Computed values

When the (110) surface plane of Ta4Rh [I4/m] (slab thickness = 15.1 Å) is calculated with DFT-HSE06 (remark: doubtful: it includes the strain energy of another functional's geometry), the surface energy is 3.60 J/m².
We ran HSEsol on the (101) surface plane of W4Rh5Zn [P4/mmm] (slab thickness = 10.9 Å) and found that its calculated band gap is 0.00 eV.
When the Sb_{Si} defect in CdSiP2 chalcopyrite (1 of 8 replaced) is calculated with r²SCAN+D3(BJ), the substitution energy is 2.35 eV.
When the (100) surface plane of ordered CdSe0.5Te0.5 [P4/nmm] (slab thickness = 6.2 Å) is calculated with vdW-DF3-opt2, the calculated band gap is 0.00 eV.
We ran MS-B86bl on ordered Sn0.25Ge0.75 [R-3] and found that its calculated band gap is 0.00 eV.
When Sr2SiO4 [Fddd] is calculated with MACE-MPA-0 (machine-learned potential), the bulk modulus is 84 GPa.
We ran DFT-PBEsol on the (001) surface plane of scheelite-type SrCrO4 (slab thickness = 6.1 Å) and found that its calculated smallest direct gap is 2.585 eV.
When the neutral V_{Hf} defect (site 3 of 3) in Hf5Cu3 [P4/mmm] (supercell size: 32 atoms) is calculated with DFT-r2SCAN, the mean outward shift of the defect site's first shell of neighbours is -0.096 Å and the largest shift of a host atom is 0.303 Å.
When the Co_{Hg} defect in tiemannite (HgSe) (1 of 27 replaced) is calculated with DFT-PBEsol (remark: doubtful: the moment doesn't fit the electron count, so bands are partly filled on this k-mesh), the net spin moment of the cell is 2.75 μB and the largest spin moment on one atom is 2.038 μB.
We ran DFT-HSE06 on FeIr2 [C2/m] (remark: not the ground state) and found that its net magnetic moment is 1.39 μB per atom.
We ran DFT-PBEsol on the (11-20) surface plane of AcGaF6 [R-3m] (slab thickness = 10.7 Å) and found that its electron affinity is 3.00 eV.
We ran DFT-HSE06 on ordered Ba0.5Ca0.5GaSi [P63/mmc] and found that its density of states within about 0.4 eV of the Fermi level is 0.335 states/eV per atom.
We ran DFT-r2SCAN on InO [I4/mmm] and found that its shear modulus (Hill average) is 26.74 GPa, its Young's modulus (Hill average) is 73.43 GPa, its elastic constant C11 is 119.1 GPa, its elastic constant C12 is 109.5 GPa, its elastic constant C13 is 58.91 GPa and its elastic constant C33 is 174.0 GPa.
We ran SOGGA11 on the Al_{Ge} defect (site 1 of 2) in Mn3Fe3Ge2 [P-6m2] (1 of 6 replaced) and found that its density of states within about 0.4 eV of the Fermi level is 1.250 states/eV per atom, its spin polarisation near the Fermi level is 2.99 %, its net spin moment of the cell is 33.73 μB and its largest spin moment on one atom is 1.904 μB.
We ran DFT-PBEsol on α-Sr2VO4 (remark: doubtful: differences from other cells or methods may come from unequal k-meshes, smearings or other settings) and found that its largest spin moment on one atom is 0.563 μB.
When the (110) surface plane of Pt3Ni [Pmmm] (slab thickness = 6.6 Å) is calculated with EV93, the density of states within about 0.2 eV of the Fermi level is 1.642 states/eV per atom, the spin polarisation near the Fermi level is -54.41 % and the largest spin moment on one atom is 0.979 μB.
We ran DFT-r2SCAN on the (11-20) surface plane of RhCoPt2 [R-3m] (slab thickness = 4.0 Å) (remark: doubtful) and found that its surface energy is 2.17 J/m².
When Bi substituting for Ca in Ca2SnO4 [Pbam] (1 in 8) is calculated with DFT-HSE06, the calculated widest gap near the Fermi level is 3.467 eV and the calculated gap between filled and empty levels is 0.000 eV. As measured, undoped Ca2SnO4 (Pbam) has a band gap of 5.05 eV.
When the P_{C} defect (next to 6 Ti) in ordered Zr0.5Ti1.5C [P-3m1] (1 of 12 replaced) is calculated with DFT-PBEsol, the substitution energy is -0.11 eV.
When the (001) surface plane of BaIn4Ge2 [P42/mnm] (slab thickness = 6.7 Å) is calculated with DFT-r2SCAN, the density of states within about 0.2 eV of the Fermi level is 0.393 states/eV per atom.
When Sr3Pt8Zn [Cm] is calculated with DFT-PBEsol, the density of states within about 0.4 eV of the Fermi level is 0.468 states/eV per atom.
When P4N3Cl11 [R3] is calculated with r²SCAN+rVV10, the calculated widest gap near the Fermi level is 3.418 eV and the calculated gap between filled and empty levels is 3.418 eV.
When the (001) surface of Fe2Pd5 [C2/c] (3.5 Å film) is calculated with DFT-HSE06 (remark: doubtful: it includes the strain energy of another functional's geometry), the surface energy is 1.57 J/m².
When the neutral V_{Cu} defect in Cu2Cr3SbSe8 [R-3m] (28-atom cell, chemical potentials of the pure elements) is calculated with DFT-r2SCAN, the formation energy is 0.80 eV.
When the (001) surface plane of La2In [Pnma] (slab thickness = 14.6 Å) is calculated with SevenNet-0 (machine-learned potential), the surface energy is 0.60 J/m².
We ran r²SCAN+SOC on the Au_{Pt} defect in filled skutterudite SrPt4Ge12 (25% Au substitution) (remark: doubtful: the average over energy may be far from the value at the Fermi level itself, and can even change the other way) and found that its density of states within about 0.4 eV of the Fermi level is 0.427 states/eV per atom.
We ran HISS on the (100) surface plane of ordered BaS0.2Se0.8 [Immm] (slab thickness = 6.9 Å) (remark: doubtful: it includes the strain energy of another functional's geometry) and found that its surface energy is 0.74 J/m².
We ran r²SCAN+rVV10 on filled skutterudite YFe4P12 and found that its density of states within about 0.4 eV of the Fermi level is 0.512 states/eV per atom.
When RaCuB2O5 [C2] is calculated with r²SCAN+rVV10, the largest spin moment on one atom is 0.678 μB.
We ran optB88-vdW on the (0001) surface of CaIrO3 [R-3] (4.8 Å film) (remark: doubtful: it includes the strain energy of another functional's geometry) and found that its surface energy is 1.07 J/m².
When the Ru_{Ir} defect (5-fold site) in Ir5Ge7 [I4mm] (1 of 15 replaced) is calculated with DFT-r2SCAN, the lattice constant a is 8.030 Å, the lattice constant c is 6.121 Å, the mean distance from the doped site to its 5 nearest neighbours is 2.408 Å and the change in volume per atom is -0.215 %.
We ran r²SCAN+D3(BJ) on the neutral S_{Se} defect in Ta2ReS5Se [Cm] (supercell size: 36 atoms) and found that its density of states within about 0.4 eV of the Fermi level is 0.382 states/eV per atom.